1. monoclinic Pd₅Co₂Fe₃ (C2/m, monoclinic): EAM (force field) shear modulus (VRH average) 57.94 GPa, VRH-averaged elastic modulus E 157.3 GPa, Poisson's ratio (Hill) 0.357, longitudinal wave velocity of the polycrystalline aggregate 5.050 km/s, transverse elastic wave velocity in the polycrystal 2.379 km/s, Debye temperature ΘD from the average sound velocity 336.8 K